Compound  Method  Remark  Barrier height from the adsorbed reactant to the transition state [eV]  TS energy vs. gas-phase reactant [eV]
Al(CH3)2Br* → Al(CH3)2* + Br* on Mo(111)  rev-vdW-DF2  this method missed its lab check  0.19  -3.18